DFT results

formula & space group & functional & remark & result \\
\hline
Cr$_{2}$SeTe$_{3}$ & P2$_{1}$, no. 4 & SevenNet-0 (machine-learned potential) & - & Hill-averaged shear modulus G$_{H}$ 31.03 GPa; VRH Young's modulus 73.02 GPa; highest zone-center phonon frequency of the computed cell 193.6 cm⁻¹; energy of mixing ΔE$_{mix}$ (reference states: CrSe$_{2}$ and CrTe$_{2}$, both in space group Pa$\bar{3}$) 13.07 meV/atom; ν$_{VRH}$ 0.176; aggregate compressional wave velocity V$_{P}$ 3.408 km/s \\
filled β-cristobalite-type CsN$_{2}$Ta & Fd$\bar{3}$m, no. 227 & GGA-PBEsol & - & Hill-averaged shear modulus G$_{H}$ 32.55 GPa; VRH Young's modulus 88.79 GPa; second-order elastic constant C$_{11}$ 136.1 GPa; second-order elastic constant C$_{12}$ 94.77 GPa; second-order elastic constant C$_{44}$ 44.13 GPa \\
BaGe$_{2}$Te$_{3}$ & P$\bar{3}$m1, no. 164 & GGA-PBEsol & - & Hill-averaged shear modulus G$_{H}$ 29.06 GPa; VRH Young's modulus 71.82 GPa; second-order elastic constant C$_{11}$ 77.84 GPa; second-order elastic constant C$_{12}$ 16.13 GPa; second-order elastic constant C$_{13}$ 35.84 GPa \\
CrZr$_{5}$ & Cmmm, no. 65 & PET-OMat-S (machine-learned potential) & doubtful: it relaxed to a cell whose proportions differ from the given one's by over 8% & Hill-averaged shear modulus G$_{H}$ 30.64 GPa; VRH Young's modulus 82.54 GPa; ν$_{VRH}$ 0.347; aggregate compressional wave velocity V$_{P}$ 4.449 km/s; isotropic aggregate V$_{S}$ 2.153 km/s; Debye temperature (elastic) 260.0 K \\
tungsten diarsenide (WAs$_{2}$) & P6$_{3}$/mmc, no. 194 & GGA-PBEsol & - & Hill-averaged shear modulus G$_{H}$ 51.76 GPa; VRH Young's modulus 135.5 GPa; second-order elastic constant C$_{11}$ 153.2 GPa; second-order elastic constant C$_{12}$ 76.32 GPa; second-order elastic constant C$_{13}$ 90.38 GPa; second-order elastic constant C$_{33}$ 297.6 GPa \\
As$_{4}$Ga$_{5}$Sb & I$\bar{4}$, no. 82 & GFN1-xTB (tight binding) & - & Hill-averaged shear modulus G$_{H}$ 27.22 GPa; VRH Young's modulus 70.31 GPa; second-order elastic constant C$_{11}$ 87.02 GPa; second-order elastic constant C$_{12}$ 37.91 GPa; second-order elastic constant C$_{13}$ 43.46 GPa; second-order elastic constant C$_{33}$ 81.73 GPa \\
MgCd2ZnSe4 & P3m1 & PET-MAD-S 1.6 (machine-learned potential) & - & Hill-averaged shear modulus G$_{H}$ 18.36 GPa; VRH Young's modulus 49.09 GPa; second-order elastic constant C$_{11}$ 74.50 GPa; second-order elastic constant C$_{12}$ 38.63 GPa; second-order elastic constant C$_{13}$ 33.98 GPa; second-order elastic constant C$_{33}$ 89.58 GPa \\
Ba2PSbO6 & Fm-3m & SevenNet-l3i5+D3(BJ) (machine-learned potential) & - & Hill-averaged shear modulus G$_{H}$ 56.24 GPa; VRH Young's modulus 148.2 GPa; ν$_{VRH}$ 0.318; aggregate compressional wave velocity V$_{P}$ 5.664 km/s; isotropic aggregate V$_{S}$ 2.925 km/s; Debye temperature (elastic) 412.3 K \\
BaPb$_{3}$Pt & I4mm, no. 107 & MACE-MPA-0 (machine-learned potential) & - & Hill-averaged shear modulus G$_{H}$ 11.81 GPa; VRH Young's modulus 32.22 GPa; second-order elastic constant C$_{11}$ 57.42 GPa; second-order elastic constant C$_{12}$ 29.39 GPa; second-order elastic constant C$_{13}$ 32.60 GPa; second-order elastic constant C$_{33}$ 52.05 GPa \\
O$_{9}$Pb$_{3}$SnZr$_{2}$ & P3m1, no. 156 & SevenNet-0+D3(BJ) (machine-learned potential) & - & Hill-averaged shear modulus G$_{H}$ 41.47 GPa; VRH Young's modulus 112.0 GPa; second-order elastic constant C$_{11}$ 220.9 GPa; second-order elastic constant C$_{12}$ 92.13 GPa; second-order elastic constant C$_{13}$ 80.57 GPa; second-order elastic constant C$_{33}$ 185.5 GPa \\
AuNbZr$_{2}$ & P4/mmm, no. 123 & PET-MAD-S 1.6 (machine-learned potential) & - & Hill-averaged shear modulus G$_{H}$ 39.24 GPa; VRH Young's modulus 105.3 GPa; second-order elastic constant C$_{11}$ 141.7 GPa; second-order elastic constant C$_{12}$ 109.0 GPa; second-order elastic constant C$_{13}$ 87.42 GPa; second-order elastic constant C$_{33}$ 150.2 GPa \\
MoNb$_{2}$W & Cmm2, no. 35 & MACE-MPA-0 (machine-learned potential) & - & Hill-averaged shear modulus G$_{H}$ 75.42 GPa; VRH Young's modulus 206.6 GPa; ν$_{VRH}$ 0.369; aggregate compressional wave velocity V$_{P}$ 5.655 km/s; isotropic aggregate V$_{S}$ 2.573 km/s; Debye temperature (elastic) 336.1 K \\
silver orthotellurate (Ag$_{6}$TeO$_{6}$) & R$\bar{3}$, no. 148 & MACE-MPA-0 (machine-learned potential) & - & Hill-averaged shear modulus G$_{H}$ 13.86 GPa; VRH Young's modulus 38.14 GPa; second-order elastic constant C$_{11}$ 81.23 GPa; second-order elastic constant C$_{12}$ 40.76 GPa; second-order elastic constant C$_{13}$ 44.25 GPa; second-order elastic constant C$_{33}$ 52.87 GPa \\
Cd$_{2}$STe$_{3}$Zn$_{2}$ & C2, no. 5 & Stillinger-Weber (force field) & - & Hill-averaged shear modulus G$_{H}$ 24.68 GPa; VRH Young's modulus 64.73 GPa; highest zone-center phonon frequency of the computed cell 411.2 cm⁻¹; energy of mixing ΔE$_{mix}$ (reference states: Zn$_{4}$STe$_{3}$ and Cd$_{4}$STe$_{3}$, both in space group I$\bar{4}$2m) 7.809 meV/atom; ν$_{VRH}$ 0.311; aggregate compressional wave velocity V$_{P}$ 4.015 km/s \\
Ag$_{2}$InNi & I4/mmm, no. 139 & MACE-MPA-0 (machine-learned potential) & - & Hill-averaged shear modulus G$_{H}$ 19.71 GPa; VRH Young's modulus 55.44 GPa; second-order elastic constant C$_{11}$ 116.5 GPa; second-order elastic constant C$_{12}$ 113.9 GPa; second-order elastic constant C$_{13}$ 77.70 GPa; second-order elastic constant C$_{33}$ 123.3 GPa \\
GePd$_{5}$Sn & P4/mmm, no. 123 & MACE-MPA-0 (machine-learned potential) & - & Hill-averaged shear modulus G$_{H}$ 47.79 GPa; VRH Young's modulus 128.2 GPa; second-order elastic constant C$_{11}$ 181.7 GPa; second-order elastic constant C$_{12}$ 111.7 GPa; second-order elastic constant C$_{13}$ 111.0 GPa; second-order elastic constant C$_{33}$ 177.8 GPa \\
Sc$_{2}$SeTe & R3m, no. 160 & PET-OMat-S (machine-learned potential) & - & Hill-averaged shear modulus G$_{H}$ 39.37 GPa; VRH Young's modulus 99.82 GPa; ΔE (vs. P63/mmc phase) 33.36 meV/atom; ν$_{VRH}$ 0.268; aggregate compressional wave velocity V$_{P}$ 4.802 km/s; isotropic aggregate V$_{S}$ 2.705 km/s \\
Cu$_{2}$MgS$_{2}$SeSiTe & P1, no. 1 & GGA-PBEsol & - & Hill-averaged shear modulus G$_{H}$ 25.17 GPa; VRH Young's modulus 67.43 GPa; highest zone-center phonon frequency of the computed cell 470.4 cm⁻¹; energy of mixing ΔE$_{mix}$ (reference states: MgCu$_{2}$SiS$_{2}$Se$_{2}$ and MgCu$_{2}$SiS$_{2}$Te$_{2}$, both in space group C2) 6.093 meV/atom; ν$_{VRH}$ 0.340; aggregate compressional wave velocity V$_{P}$ 4.829 km/s \\
Al$_{2}$N$_{7}$Sc$_{5}$ & R$\bar{3}$m, no. 166 & GGA-PBEsol & - & Hill-averaged shear modulus G$_{H}$ 157.6 GPa; VRH Young's modulus 382.8 GPa; second-order elastic constant C$_{11}$ 446.9 GPa; second-order elastic constant C$_{12}$ 123.4 GPa; second-order elastic constant C$_{13}$ 97.83 GPa \\
Br$_{3}$ClLu$_{2}$S$_{4}$Sc$_{2}$ & Fmm2, no. 42 & PET-OMAD-S+D3(BJ) (machine-learned potential) & - & Hill-averaged shear modulus G$_{H}$ 18.68 GPa; VRH Young's modulus 46.50 GPa; highest zone-center phonon frequency of the computed cell 331.5 cm⁻¹; energy of mixing ΔE$_{mix}$ (reference states: LuScS$_{2}$Br$_{2}$ and LuScS$_{2}$Cl$_{2}$, both in space group Pmm2) 1.254 meV/atom; ν$_{VRH}$ 0.245 \\
HgIn$_{4}$P$_{4}$Se & R3m, no. 160 & PET-OMat-S (machine-learned potential) & - & Hill-averaged shear modulus G$_{H}$ 26.38 GPa; VRH Young's modulus 68.19 GPa; second-order elastic constant C$_{11}$ 95.18 GPa; second-order elastic constant C$_{12}$ 35.39 GPa; second-order elastic constant C$_{13}$ 30.81 GPa; second-order elastic constant C$_{33}$ 108.2 GPa \\
Al$_{2}$MoPt$_{3}$ & P4/mmm, no. 123 & PET-OMat-S (machine-learned potential) & - & Hill-averaged shear modulus G$_{H}$ 79.64 GPa; VRH Young's modulus 211.6 GPa; second-order elastic constant C$_{11}$ 324.2 GPa; second-order elastic constant C$_{12}$ 124.5 GPa; second-order elastic constant C$_{13}$ 164.3 GPa; second-order elastic constant C$_{33}$ 295.6 GPa \\
Cu$_{2}$GeLi & Fm$\bar{3}$m, no. 225 & PET-OMAD-S (machine-learned potential) & - & Hill-averaged shear modulus G$_{H}$ 37.24 GPa; VRH Young's modulus 99.20 GPa; second-order elastic constant C$_{11}$ 111.4 GPa; second-order elastic constant C$_{12}$ 91.84 GPa; second-order elastic constant C$_{44}$ 82.95 GPa; ν$_{VRH}$ 0.332 \\
AgRbS & P$\bar{6}$m2, no. 187 & MACE-MPA-0 (machine-learned potential) & - & Hill-averaged shear modulus G$_{H}$ 16.89 GPa; VRH Young's modulus 43.11 GPa; second-order elastic constant C$_{11}$ 75.41 GPa; second-order elastic constant C$_{12}$ 38.20 GPa; second-order elastic constant C$_{13}$ 13.01 GPa; second-order elastic constant C$_{33}$ 38.16 GPa \\
OPbSnSr$_{2}$ & P4/mmm, no. 123 & DFT-LDA & - & Hill-averaged shear modulus G$_{H}$ 30.05 GPa; VRH Young's modulus 76.81 GPa; ν$_{VRH}$ 0.278; aggregate compressional wave velocity V$_{P}$ 3.746 km/s; isotropic aggregate V$_{S}$ 2.077 km/s; Debye temperature (elastic) 236.7 K \\
Ba2Al2Se5 & P-3m1 & SevenNet-l3i5+D3(BJ) (machine-learned potential) & - & Hill-averaged shear modulus G$_{H}$ 8.75 GPa; VRH Young's modulus 24.63 GPa; second-order elastic constant C$_{11}$ 44.80 GPa; second-order elastic constant C$_{12}$ 42.86 GPa; second-order elastic constant C$_{13}$ 36.65 GPa; second-order elastic constant C$_{33}$ 82.65 GPa \\
Ag$_{2}$CaCl$_{4}$ & C2/m, no. 12 & MACE-MPA-0 (machine-learned potential) & - & Hill-averaged shear modulus G$_{H}$ 7.74 GPa; VRH Young's modulus 20.10 GPa; ν$_{VRH}$ 0.298; aggregate compressional wave velocity V$_{P}$ 2.806 km/s; isotropic aggregate V$_{S}$ 1.504 km/s; Debye temperature (elastic) 165.6 K \\
BC$_{2}$Zn$_{2}$ & I4/mmm, no. 139 & PET-OMat-S (machine-learned potential) & - & Hill-averaged shear modulus G$_{H}$ 34.38 GPa; VRH Young's modulus 94.70 GPa; second-order elastic constant C$_{11}$ 168.8 GPa; second-order elastic constant C$_{12}$ 116.2 GPa; second-order elastic constant C$_{13}$ 65.81 GPa; second-order elastic constant C$_{33}$ 348.2 GPa \\
AsBIn$_{3}$Sb$_{3}$ & R3m, no. 160 & MACE-MPA-0 (machine-learned potential) & - & Hill-averaged shear modulus G$_{H}$ 17.10 GPa; VRH Young's modulus 45.93 GPa; second-order elastic constant C$_{11}$ 70.82 GPa; second-order elastic constant C$_{12}$ 34.01 GPa; second-order elastic constant C$_{13}$ 34.86 GPa; second-order elastic constant C$_{33}$ 94.30 GPa \\
Al3Ga5C2O8 & P1 & SevenNet-0+D3(BJ) (machine-learned potential) & - & Hill-averaged shear modulus G$_{H}$ 44.93 GPa; VRH Young's modulus 119.3 GPa; highest zone-center phonon frequency of the computed cell 827.7 cm⁻¹; energy of mixing ΔE$_{mix}$ (reference states: Al$_{4}$CO$_{4}$ and Ga$_{4}$CO$_{4}$, both in space group Cmc21) -7.439 meV/atom; ν$_{VRH}$ 0.328; aggregate compressional wave velocity V$_{P}$ 6.603 km/s \\
As$_{2}$Ga$_{5}$PSb$_{2}$ & R3m, no. 160 & GGA-PBEsol & - & Hill-averaged shear modulus G$_{H}$ 35.64 GPa; VRH Young's modulus 89.74 GPa; second-order elastic constant C$_{11}$ 112.5 GPa; second-order elastic constant C$_{12}$ 40.57 GPa; second-order elastic constant C$_{13}$ 30.89 GPa; second-order elastic constant C$_{33}$ 128.5 GPa \\
Cl$_{2}$Sr$_{2}$Te & P$\bar{3}$m1, no. 164 & PET-OMat-S (machine-learned potential) & - & Hill-averaged shear modulus G$_{H}$ 14.64 GPa; VRH Young's modulus 38.15 GPa; second-order elastic constant C$_{11}$ 49.98 GPa; second-order elastic constant C$_{12}$ 24.00 GPa; second-order elastic constant C$_{13}$ 26.05 GPa; second-order elastic constant C$_{33}$ 39.80 GPa \\